Computed values

At the MS-B86bl level, Y3Zn (space group P4/mmm, No. 123) shows a DOS within ~0.4 eV of EF of 1.261 states/eV per atom.
According to r2SCAN, cubic Al3Zr has a mass density of 4.194 g/cm3, a mean nearest-neighbour distance of 2.889 Å, a unit-cell edge length a of 4.085 Å and a mean bond length between the Al site and its 12 nearest neighbours of 2.889 Å. Experiment gives it a = 4.073 Å (L1_2, metastable cubic phase). Experiment gives Al3Zr (I4/mmm) a density of 4.098 g/cm³ (X-ray density).
At the optB88-vdW level, CoAuIn4 (space group P4/mmm) shows a calculated band gap of 0.00 eV.
According to HLE16, BaMg2S3 (space group Immm) has an orientationally averaged effective hole mass (harmonic average) of 0.695 mₑ.
At the r2SCAN level, Be2KLiP2 (space group P-3m1, No. 164) shows a formation energy of -0.61 eV atom⁻¹.
According to PBEsol, CoCrNi3 (space group Cm, No. 8) has a formation energy of 0.01 eV atom⁻¹.
According to MACE-MPA-0 (machine-learned potential), CoSb2 (space group I4/mcm, No. 140) has a K0 of 110 GPa.
According to optB88-vdW, NbP2 (space group C2/m) (+1.2% uniaxial strain along [010]) has an atomic volume of 16.5 Å³ per atom.
At the HSE06 level, AgInPdZn (space group F-43m, No. 216) (remark: without LO-TO splitting) shows an ω_max(Γ) of 153 cm^-1.
At the vdW-DF3-opt1 level, Cd2Mg4Se5Te (space group P1, No. 1) (+2% uniaxial strain along [001]) shows an energy relative to the unstrained structure of 1.433 meV per atom and an applied uniaxial stress (σ > 0 for tension) of 0.862 GPa.
According to optB88-vdW, Ir4PdAuZn6 (space group I4/mmm) (remark: doubtful: it includes the strain energy of another functional's geometry) has a formation energy of -0.34 eV atom⁻¹.
At the PET-MAD-S 1.6 (machine-learned potential) level, Ag2Cu2TiTe4 (space group I-42m) (-1.5% biaxial strain in the (001) plane) shows an energy relative to the unstrained structure of 2.246 meV per atom and a mean in-plane stress σ∥ (positive = tensile) of -0.911 GPa.
According to PBEsol, LiS2Y (space group I-42d, No. 122) has an atomic volume of 24.8 Å³ per atom.
According to PBEsol, BiPb2Sr (space group P4/mmm, No. 123) (+1.6% biaxial strain in the (110) plane) has an atomic volume of 31.3 Å³ per atom.
According to r2SCAN, La2Ru3Co (space group R-3m) has a net spin moment of 0.14 μB per atom.
At the HSE12 level, ordered Cd0.6Zn0.4S (space group R3m, No. 160) shows a calculated band gap of 2.63 eV.
According to r2SCAN, L11 AuCu (remark: without LO-TO splitting) has an ω_max(Γ) of 212 cm^-1.
At the r2SCAN level, AgCuAl2 (space group I4/mmm) shows a DOS within ~0.2 eV of EF of 0.352 states/eV per atom, an average band velocity magnitude at EF of 8.994 10⁵ m/s, a Drude ħω_p (rms average over x, y and z) of 7.935 eV, a Drude ħω_p (ab-plane component) of 7.964 eV, a Drude ħω_p (c-axis component) of 7.878 eV and a ⟨ρλ⟩ (orientational average) of 8.492 10⁻¹⁶ Ω m².
At the PBEsol level, Na2O4SiSr (space group I-42m, No. 121) shows a calculated band gap of 3.86 eV.
At the PET-OMat-S (machine-learned potential) level, Zr3MnO (space group Pm-3m) shows a lowest zone-center optical phonon frequency (negative if imaginary) of 139.7 cm^-1.
According to PBEsol, HfMoSn (space group I4/mmm, No. 139) (on the lattice of HfNbSn) has a lowest zone-center optical phonon frequency (negative if imaginary) of 55.45 cm^-1.
At the HSE12 level, Sn3PtS6Se2 (space group P3m1) (-1.2% uniaxial strain along [11-20]) shows a calculated band gap of 1.23 eV.
According to PBEsol, AuCa4Cu3Ga2 (space group Cm, No. 8) has an atomic volume of 20.6 Å³ per atom.
According to PBEsol, Br3ClCsMgRb (space group Imm2, No. 44) has a static relative permittivity of 8.0.